Simulation summary

compound; space group; method; result
BaIr₂Si₂; #139; r²SCAN; "electron-phonon resistivity at room temperature along the direction of highest conductivity 10.70 uOhm cm; electrical resistivity anisotropy ratio (max/min) 2.26; ρph(77 K) from Ziman's formula with r2SCAN 2.72 uOhm cm; phonon-limited (1/ρ)(dρ/dT) at room temperature from r2SCAN 0.38 % per K; Drude mean free time of electrons at room temperature from the r2SCAN functional 25.3 fs; Drude plasma frequency calculated with r2SCAN 3.37 eV"
LiB; P63/mmc; GGA-PBEsol; "electron-phonon resistivity at room temperature along the direction of highest conductivity 5.23 uOhm cm; electrical resistivity anisotropy ratio (max/min) 8.67; electron-phonon resistivity at 77 K in the Ziman approximation 1.28 uOhm cm; phonon-limited (1/ρ)(dρ/dT) at room temperature 0.418 % per K; electron momentum relaxation time at room temperature (Drude model) 16.7 fs; plasma frequency (PBEsol) 4.79 eV"
Al₂Be₂Y; #139; GGA-PBEsol; "electron-phonon resistivity at room temperature along the direction of highest conductivity 8.08 uOhm cm; electrical resistivity anisotropy ratio (max/min) 2.04; electron-phonon resistivity at 77 K in the Ziman approximation 0.76 uOhm cm; phonon-limited (1/ρ)(dρ/dT) at room temperature 0.444 % per K; electron momentum relaxation time at room temperature (Drude model) 21.1 fs; plasma frequency (PBEsol) 4.89 eV"
H-phase CSTi₂; -; GGA-PBEsol; "electron-phonon resistivity at room temperature along the direction of highest conductivity 14.04 uOhm cm; electrical resistivity anisotropy ratio (max/min) 1.20; electrical resistivity of a square nanowire 8 nm wide at room temperature 41.5 uOhm cm"
ScAu2; I4/mmm; GGA-PBEsol; "electron-phonon resistivity at room temperature along the direction of highest conductivity 9.21 uOhm cm; electrical resistivity anisotropy ratio (max/min) 1.19; electron-phonon resistivity at 77 K in the Ziman approximation 1.80 uOhm cm; phonon-limited (1/ρ)(dρ/dT) at room temperature 0.35 % per K; electron momentum relaxation time at room temperature (Drude model) 24.2 fs; plasma frequency (PBEsol) 4.56 eV"
β-HNb; -; GGA-PBEsol; "electron-phonon resistivity at room temperature along the direction of highest conductivity 8.43 uOhm cm; electrical resistivity anisotropy ratio (max/min) 1.14; electron-phonon resistivity at 77 K in the Ziman approximation 1.14 uOhm cm; phonon-limited (1/ρ)(dρ/dT) at room temperature 0.38 % per K; electron momentum relaxation time at room temperature (Drude model) 15.9 fs; plasma frequency (PBEsol) 5.87 eV"
Al₃CuNi; #156; GGA-PBEsol; "electron-phonon resistivity at room temperature along the direction of highest conductivity 4.44 uOhm cm; electrical resistivity anisotropy ratio (max/min) 1.33; electron-phonon resistivity at 77 K in the Ziman approximation 0.47 uOhm cm; phonon-limited (1/ρ)(dρ/dT) at room temperature 0.40 % per K; electron momentum relaxation time at room temperature (Drude model) 31.5 fs; plasma frequency (PBEsol) 5.66 eV"
H₄Li₄PdPt₃; #123; r²SCAN; "electron-phonon resistivity at room temperature along the direction of highest conductivity 2.12 uOhm cm; electrical resistivity anisotropy ratio (max/min) 2.10; ρph(77 K) from Ziman's formula with r2SCAN 0.43 uOhm cm; phonon-limited (1/ρ)(dρ/dT) at room temperature from r2SCAN 0.528 % per K; Drude mean free time of electrons at room temperature from the r2SCAN functional 24.1 fs; Drude plasma frequency calculated with r2SCAN 7.89 eV"
LiNiZn; #44; GGA-PBEsol; "electron-phonon resistivity at room temperature along the direction of highest conductivity 6.10 uOhm cm; electrical resistivity anisotropy ratio (max/min) 1.58; electron-phonon resistivity at 77 K in the Ziman approximation 1.01 uOhm cm; phonon-limited (1/ρ)(dρ/dT) at room temperature 0.38 % per K; electron momentum relaxation time at room temperature (Drude model) 23.1 fs; plasma frequency (PBEsol) 5.44 eV"
BiTeTh; #139; GGA-PBEsol; "electron-phonon resistivity at room temperature along the direction of highest conductivity 17.06 uOhm cm; electrical resistivity anisotropy ratio (max/min) 10.60; electron-phonon resistivity at 77 K in the Ziman approximation 5.30 uOhm cm; phonon-limited (1/ρ)(dρ/dT) at room temperature 0.34 % per K; electron momentum relaxation time at room temperature (Drude model) 13.0 fs; plasma frequency (PBEsol) 3.92 eV"
AcNiSi3; I4mm; GGA-PBEsol; "electron-phonon resistivity at room temperature along the direction of highest conductivity 9.58 uOhm cm; electrical resistivity anisotropy ratio (max/min) 4.19; electron-phonon resistivity at 77 K in the Ziman approximation 1.40 uOhm cm; phonon-limited (1/ρ)(dρ/dT) at room temperature 0.395 % per K; electron momentum relaxation time at room temperature (Drude model) 18.0 fs; plasma frequency (PBEsol) 4.61 eV"
CrB-type ScSi; -; GGA-PBEsol; "electron-phonon resistivity at room temperature along the direction of highest conductivity 8.58 uOhm cm; electrical resistivity anisotropy ratio (max/min) 5.23; electron-phonon resistivity at 77 K in the Ziman approximation 1.42 uOhm cm; phonon-limited (1/ρ)(dρ/dT) at room temperature 0.41 % per K; electron momentum relaxation time at room temperature (Drude model) 18.2 fs; plasma frequency (PBEsol) 3.94 eV"
CN₃TaZr₃; #123; GGA-PBEsol; "electron-phonon resistivity at room temperature along the direction of highest conductivity 14.25 uOhm cm; electrical resistivity anisotropy ratio (max/min) 1.08; electrical resistivity of a square nanowire 8 nm wide at room temperature 21.3 uOhm cm"
CLuRh₃; #221; GGA-PBEsol; "electron-phonon resistivity at room temperature along the direction of highest conductivity 29.58 uOhm cm; electrical resistivity anisotropy ratio (max/min) 1.00; electrical resistivity of a square nanowire 8 nm wide at room temperature 233.0 uOhm cm"
CeIr; #63; r²SCAN; "electron-phonon resistivity at room temperature along the direction of highest conductivity 14.65 uOhm cm; electrical resistivity anisotropy ratio (max/min) 1.49; ρph(77 K) from Ziman's formula with r2SCAN 3.57 uOhm cm; phonon-limited (1/ρ)(dρ/dT) at room temperature from r2SCAN 0.34 % per K; Drude mean free time of electrons at room temperature from the r2SCAN functional 19.2 fs; Drude plasma frequency calculated with r2SCAN 3.87 eV"
OPb₃Zr₅; #193; GGA-PBEsol; "electron-phonon resistivity at room temperature along the direction of highest conductivity 28.42 uOhm cm; electrical resistivity anisotropy ratio (max/min) 5.29; electron-phonon resistivity at 77 K in the Ziman approximation 10.19 uOhm cm; phonon-limited (1/ρ)(dρ/dT) at room temperature 0.362 % per K; electron momentum relaxation time at room temperature (Drude model) 9.8 fs; plasma frequency (PBEsol) 2.83 eV"
GaPt₃Y₂; #166; GGA-PBEsol; "electron-phonon resistivity at room temperature along the direction of highest conductivity 9.93 uOhm cm; electrical resistivity anisotropy ratio (max/min) 3.28; electron-phonon resistivity at 77 K in the Ziman approximation 3.47 uOhm cm; phonon-limited (1/ρ)(dρ/dT) at room temperature 0.35 % per K; electron momentum relaxation time at room temperature (Drude model) 10.7 fs; plasma frequency (PBEsol) 4.98 eV"
Al₆BaNi₂Zn₃; #191; GGA-PBEsol; "electron-phonon resistivity at room temperature along the direction of highest conductivity 14.29 uOhm cm; electrical resistivity anisotropy ratio (max/min) 2.33; electron-phonon resistivity at 77 K in the Ziman approximation 3.64 uOhm cm; phonon-limited (1/ρ)(dρ/dT) at room temperature 0.37 % per K; electron momentum relaxation time at room temperature (Drude model) 12.8 fs; plasma frequency (PBEsol) 4.07 eV"
C₆K₂PtSb₂; #164; GGA-PBEsol; "electron-phonon resistivity at room temperature along the direction of highest conductivity 15.71 uOhm cm; electrical resistivity anisotropy ratio (max/min) 40.82; electron-phonon resistivity at 77 K in the Ziman approximation 3.93 uOhm cm; phonon-limited (1/ρ)(dρ/dT) at room temperature 0.446 % per K; electron momentum relaxation time at room temperature (Drude model) 19.1 fs; plasma frequency (PBEsol) 3.32 eV"
Zr6RuTe2; P-62m; GGA-PBEsol; "electron-phonon resistivity at room temperature along the direction of highest conductivity 26.30 uOhm cm; electrical resistivity anisotropy ratio (max/min) 4.68; electron-phonon resistivity at 77 K in the Ziman approximation 9.67 uOhm cm; phonon-limited (1/ρ)(dρ/dT) at room temperature 0.35 % per K; electron momentum relaxation time at room temperature (Drude model) 7.4 fs; plasma frequency (PBEsol) 3.45 eV"
cuprostibite (Cu₂Sb); -; GGA-PBEsol; "electron-phonon resistivity at room temperature along the direction of highest conductivity 8.60 uOhm cm; electrical resistivity anisotropy ratio (max/min) 1.20; electron-phonon resistivity at 77 K in the Ziman approximation 1.73 uOhm cm; phonon-limited (1/ρ)(dρ/dT) at room temperature 0.35 % per K; electron momentum relaxation time at room temperature (Drude model) 12.4 fs; plasma frequency (PBEsol) 6.59 eV"
SrTl₃; #194; GGA-PBEsol; "electron-phonon resistivity at room temperature along the direction of highest conductivity 34.69 uOhm cm; electrical resistivity anisotropy ratio (max/min) 1.36; electron-phonon resistivity at 77 K in the Ziman approximation 10.11 uOhm cm; phonon-limited (1/ρ)(dρ/dT) at room temperature 0.337 % per K; electron momentum relaxation time at room temperature (Drude model) 4.5 fs; plasma frequency (PBEsol) 5.09 eV"
Ga₂Th; #141; GGA-PBEsol; "electron-phonon resistivity at room temperature along the direction of highest conductivity 27.62 uOhm cm; electrical resistivity anisotropy ratio (max/min) 1.13; electron-phonon resistivity at 77 K in the Ziman approximation 5.46 uOhm cm; phonon-limited (1/ρ)(dρ/dT) at room temperature 0.35 % per K; electron momentum relaxation time at room temperature (Drude model) 64.2 fs; plasma frequency (PBEsol) 1.63 eV"
H₂InY₂; #139; GGA-PBEsol; "electron-phonon resistivity at room temperature along the direction of highest conductivity 17.49 uOhm cm; electrical resistivity anisotropy ratio (max/min) 2.77; electron-phonon resistivity at 77 K in the Ziman approximation 4.20 uOhm cm; phonon-limited (1/ρ)(dρ/dT) at room temperature 0.369 % per K; electron momentum relaxation time at room temperature (Drude model) 16.5 fs; plasma frequency (PBEsol) 3.66 eV"
Al₃LiNi₂; #164; GGA-PBEsol; "electron-phonon resistivity at room temperature along the direction of highest conductivity 7.02 uOhm cm; electrical resistivity anisotropy ratio (max/min) 1.87; electron-phonon resistivity at 77 K in the Ziman approximation 0.85 uOhm cm; phonon-limited (1/ρ)(dρ/dT) at room temperature 0.40 % per K; electron momentum relaxation time at room temperature (Drude model) 21.9 fs; plasma frequency (PBEsol) 5.19 eV"
BaP₂Rh₂; #139; r²SCAN; "electron-phonon resistivity at room temperature along the direction of highest conductivity 32.30 uOhm cm; electrical resistivity anisotropy ratio (max/min) 1.50; ρph(77 K) from Ziman's formula with r2SCAN 5.34 uOhm cm; phonon-limited (1/ρ)(dρ/dT) at room temperature from r2SCAN 0.374 % per K; Drude mean free time of electrons at room temperature from the r2SCAN functional 7.4 fs; Drude plasma frequency calculated with r2SCAN 4.25 eV"
Pt2TeSe; R3m; GGA-PBEsol; "electron-phonon resistivity at room temperature along the direction of highest conductivity 12.63 uOhm cm; electrical resistivity anisotropy ratio (max/min) 1.98; electron-phonon resistivity at 77 K in the Ziman approximation 2.93 uOhm cm; phonon-limited (1/ρ)(dρ/dT) at room temperature 0.35 % per K; electron momentum relaxation time at room temperature (Drude model) 8.7 fs; plasma frequency (PBEsol) 6.08 eV"
TeTh; #194; GGA-PBEsol; "electron-phonon resistivity at room temperature along the direction of highest conductivity 17.21 uOhm cm; electrical resistivity anisotropy ratio (max/min) 2.25; electrical resistivity of a square nanowire 8 nm wide at room temperature 31.8 uOhm cm"
MgN₄Ti₃; #166; GGA-PBEsol; "electron-phonon resistivity at room temperature along the direction of highest conductivity 41.92 uOhm cm; electrical resistivity anisotropy ratio (max/min) 1.82; electron-phonon resistivity at 77 K in the Ziman approximation 3.78 uOhm cm; phonon-limited (1/ρ)(dρ/dT) at room temperature 0.44 % per K; electron momentum relaxation time at room temperature (Drude model) 7.0 fs; plasma frequency (PBEsol) 3.78 eV"
Ga₂Ir₃La; #191; GGA-PBEsol; "electron-phonon resistivity at room temperature along the direction of highest conductivity 14.16 uOhm cm; electrical resistivity anisotropy ratio (max/min) 8.41; electron-phonon resistivity at 77 K in the Ziman approximation 7.75 uOhm cm; phonon-limited (1/ρ)(dρ/dT) at room temperature 0.34 % per K; electron momentum relaxation time at room temperature (Drude model) 4.7 fs; plasma frequency (PBEsol) 5.48 eV"
AgBi₂Zr₆; #189; GGA-PBEsol; "electron-phonon resistivity at room temperature along the direction of highest conductivity 30.10 uOhm cm; electrical resistivity anisotropy ratio (max/min) 5.52; electron-phonon resistivity at 77 K in the Ziman approximation 12.08 uOhm cm; phonon-limited (1/ρ)(dρ/dT) at room temperature 0.352 % per K; electron momentum relaxation time at room temperature (Drude model) 8.9 fs; plasma frequency (PBEsol) 2.88 eV"
LiPt; #187; r²SCAN; "electron-phonon resistivity at room temperature along the direction of highest conductivity 3.25 uOhm cm; electrical resistivity anisotropy ratio (max/min) 3.60; ρph(77 K) from Ziman's formula with r2SCAN 0.72 uOhm cm; phonon-limited (1/ρ)(dρ/dT) at room temperature from r2SCAN 0.362 % per K; Drude mean free time of electrons at room temperature from the r2SCAN functional 23.0 fs; Drude plasma frequency calculated with r2SCAN 7.05 eV"